| compound | system | method | remark | result |
|---|---|---|---|---|
| missing oxygen atom in amorphous In-Ga-Zn oxide with In, Ga and Zn in the atomic ratio 2:1:1 | number of atoms: 171, sample index: 4 | HSE06 (relaxed in HSE06) | a learned potential made the glass; not checked against measurements; the highest saddle's energy is only estimated; corrected for the glass's own relaxation | percolation barrier for migration, referenced to the deepest site, charge +2 1.04 eV |
| interstitial H in amorphous Ga-Zn oxide (Ga:Zn = 2:1) | 168-atom sample no. 8 | HISS | a learned potential made the glass; the activation energy is too high, to judge by measurements | percolation barrier for migration, referenced to the deepest site, charge +1 1.58 eV |
| H interstitial in amorphous Ga-Zn-O (Ga:Zn = 5:1) | number of atoms: 174, sample index: 6 | HSE | a learned potential made the glass; the activation energy is too high, to judge by measurements | percolation barrier for migration, referenced to the deepest site, charge +1 1.94 eV |
| V_O in a-In-Ga-O (In:Ga = 2:1) | number of atoms: 180, sample index: 2 | r²SCAN | a learned potential made the glass; not checked against measurements; the highest saddle's energy is only estimated | percolation barrier for migration, referenced to the deepest site, charge +2 1.18 eV |
| interstitial H in amorphous InGaZnO4 of low density (5.24 g/cm³) | 168-atom sample no. 8 | r²SCAN | a learned potential made the glass; the activation energy is too high, to judge by measurements | percolation barrier for migration, referenced to the deepest site, charge +1 1.61 eV |
| missing oxygen atom in amorphous In-Ga-Zn oxide with In, Ga and Zn in the atomic ratio 5:1:3 | number of atoms: 168, sample index: 4 | DD-PBE0 | a learned potential made the glass; not checked against measurements; corrected for the glass's own relaxation | percolation barrier for migration, referenced to the deepest site, charge +2 1.71 eV |
| missing oxygen atom in amorphous In-Ga-Zn oxide with In, Ga and Zn in the atomic ratio 2:3:1 | number of atoms: 174, sample index: 5 | HSE | a learned potential made the glass; not checked against measurements | percolation barrier for migration, referenced to the deepest site, charge +2 1.50 eV |
| H_i defect in amorphous In-Ga-Zn oxide, cation ratio In:Ga:Zn = 5:1:6 | number of atoms: 162, sample index: 6 | r²SCAN | a learned potential made the glass; the activation energy is too high, to judge by measurements | percolation barrier for migration, referenced to the deepest site, charge +1 1.09 eV |
| an O vacancy in amorphous Ga2O3 | 180-atom sample no. 8 | HSE06 (relaxed in HSE06) | a learned potential made the glass; not checked against measurements | percolation barrier for migration, referenced to the deepest site, charge +2 1.36 eV |
| an O vacancy in amorphous In-Zn oxide (In:Zn = 2:1) | 168-atom sample no. 4 | HSE | a learned potential made the glass; not checked against measurements | percolation barrier for migration, referenced to the deepest site, charge +2 1.24 eV |
| V_O in a-In-Zn-O (In:Zn = 1:3) | averaged across samples | HISS | a learned potential made the glass; not checked against measurements | percolation barrier for migration, referenced to the deepest site, charge +2 1.60 eV |
| H_i defect in amorphous In-Ga-Zn oxide, cation ratio In:Ga:Zn = 2:2:1 | number of atoms: 168, sample index: 7 | r²SCAN | a learned potential made the glass; the activation energy is too high, to judge by measurements | percolation barrier for migration, referenced to the deepest site, charge +1 1.31 eV |